compound & system & functional & remark & E$_t$ − E$_v$ (+4/+3), a-Si$_3$N$_4$ [eV] & CTL (+4/+3) depth below the a-Si$_3$N$_4$ CBM [eV] & E$_t$ − E$_v$ (+4/+3), a-SiO$_2$ [eV] & CTL (+4/+3) depth below the a-SiO$_2$ CBM [eV] \\
\hline
silicon interstitial close to the SiO$_2$/Si$_3$N$_4$ interface & 6.6 Å into amorphous Si$_3$N$_4$ from interface 2, bonded to 4 N at charge +4 and to 1 H + 2 N + 1 Si at charge -2 & HSE06 & one site in one model; a metastable level; includes a wider rearrangement of the stack; its rebonding leaves an atom further out short of a bond; the defect moves or rebonds away from this site; not converged with the cell's size; this method missed its lab check & 1.18 & 3.26 & 3.53 & 3.95 \\